First-principles data

| Formula | Space group | Case | Functional | Remark | Result |
|---|---|---|---|---|---|
| bromellite (beryllium oxide) | - | H_O, substitution level 1/36 | r2SCAN | - | cell spin magnetic moment 1 μ_B; largest atomic spin magnetic moment 0.078 μ_B |
| Mg3CdZn2Te6 | #1 | Sb_Te (site 5 of 6), substitution level 1/24 | optPBE-vdW | - | cell spin magnetic moment 0.989 μ_B; largest atomic spin magnetic moment 0.194 μ_B |
| MoSi2-type Au2Al | #139 | Mo_Al, substitution level 1/9 | MGGAC | doubtful | cell spin magnetic moment 1.314 μ_B |
| AgBiW2O8 (silver bismuth tungstate) | #12 | V_W (q = 0) (4-fold site), 24 atoms per supercell | PBEsol | - | cell spin magnetic moment 2 μ_B; largest atomic spin magnetic moment 0.373 μ_B |
| pyrite platinum pernitride | - | W_Pt, substitution level 1/8 | r2SCAN | - | cell spin magnetic moment 2.098 μ_B; largest atomic spin magnetic moment 1.536 μ_B |
| ordered Cs0.2Rb0.8I | #71 | Se_I (site 1 of 3), substitution level 1/15 | r2SCAN | - | cell spin magnetic moment 1 μ_B |
| MgZn5SSe5 | #6 | P_Se (site 5 of 5), substitution level 1/10 | PBEsol | doubtful | cell spin magnetic moment 0.284 μ_B; largest atomic spin magnetic moment 0.061 μ_B |
| AlB2 (aluminum diboride) | #191 | Cr_Al, Cr doping level: 12.5% | LDA | doubtful | cell spin magnetic moment 0.819 μ_B; largest atomic spin magnetic moment 0.673 μ_B |
| RbAlPH | #186 | Si_P, substitution level 1/18 | r2SCAN+rVV10 | - | cell spin magnetic moment 1 μ_B; largest atomic spin magnetic moment 0.335 μ_B |
| Li3TaO4 | I-43m | Zn substituting for Li, 1 in 12 | r2SCAN | - | cell spin magnetic moment 1 μ_B; largest atomic spin magnetic moment 0.411 μ_B |
| Ga6AlCN6 | #5 | mid pair | PBEsol | doubtful: the moment doesn't fit the electron count, so bands are partly filled on this k-mesh | cell spin magnetic moment 1.132 μ_B; largest atomic spin magnetic moment 0.200 μ_B |
| B3 magnesium telluride | - | Ge_Te, substitution level 1/16 | r2SCAN+D3(BJ) | - | cell spin magnetic moment 2 μ_B; largest atomic spin magnetic moment 0.703 μ_B |